First-principles data

r2SCAN meta-GGA run on AlIn5P4Sb2 (Pm) finished: average nearest-neighbor distance around P (CN = 4) = 2.578 Å
r2SCAN meta-GGA run on Ga4InPN3Sb (Cm) finished: average nearest-neighbor distance around P (CN = 4) = 2.374 Å, average nearest-neighbor distance around N (CN = 4) = 2.077 Å
r2SCAN meta-GGA run on Ga2In6As4Sb3P (Fmm2) finished: average nearest-neighbor distance around P (CN = 4) = 2.572 Å
r2SCAN meta-GGA run on In2Ga6AsPBi6 (Imm2) finished: average nearest-neighbor distance around P (CN = 4) = 2.536 Å